Simulation summary

A Ge-on-As substitution (Ge_As) in tetragonal As2 Cu1 Pd7 in I4/mmm, tetragonal (1/6 substitution) was studied in PBEsol (remark: doubtful: it relaxed to a cell whose proportions differ from the given one's by over 8%), where its substitutional energy equals -0.35 eV.

Ge substituting for Zn (site 1 of 8) in ZnS in P3m1 (1 in 24) was studied in optB88-vdW (remark: doubtful: it includes the strain energy of another functional's geometry), where its substitutional energy equals 2.10 eV.

A Se-on-B substitution (Se_B) in tetragonal B1 Cu1 S2 in I-42d, tetragonal (1/10 substitution) was studied in optB88-vdW (remark: doubtful: it includes the strain energy of another functional's geometry), where its substitutional energy equals 3.79 eV.

Within PBEsol, a Sn-on-Ga substitution (Sn_Ga) in tetragonal Cu2 Ga1 Mn1 in P4/mmm, tetragonal (1/8 substitution) is found to have a substitutional energy of 0.57 eV.

Within r²SCAN+D3(BJ)-ATM, a P-on-N substitution (P_N) (3-fold site) in rhombohedral N4 Zr3 in R-3m, rhombohedral (1/28 substitution) is found to have a substitutional energy of 1.97 eV.

Within SOGGA, In substituting for Al (site 4 of 5) in Ga3Al5P2As6 in R3m (1 in 15) (remark: doubtful: it includes the strain energy of another functional's geometry) is found to have a substitutional energy of 0.55 eV.

Ni substituting for Pd in PdCu4 in C2/m (1 in 6) was studied in r²SCAN+rVV10, where its substitutional energy equals 0.53 eV.

A Ni-on-Zn substitution (Ni_Zn) in tetragonal O6 Ta2 Zn1 in P42/mnm, tetragonal (1/4 substitution) was studied in r2SCAN, where its substitutional energy equals 0.83 eV.